First-principles data

crystal	space group	case	theory	lattice constant a [angstrom]	unit-cell parameter c [angstrom]	crystallographic density D_x [g/cm³]	average nearest-neighbor distance ⟨d_NN⟩ [angstrom]	min. Mg–1NN distance [angstrom]	longest Mg bond length in the first coordination shell [angstrom]
MgSc7	No. 187	+2.4% biaxial strain parallel to (0001)	LDA	6.563	4.956	3.045	3.113	3.134	3.282